tetragonal scheelite BiVO4 by LDA+U → calculated bandgap 2.25 eV
zinc-blende CdS (F-43m), (110)-oriented surface, thickness t = 6.2 Å by PBE0@PBE → calculated bandgap 3.43 eV; vs observed: bulk CdS (sphalerite, F-43m): band gap = 2.4 eV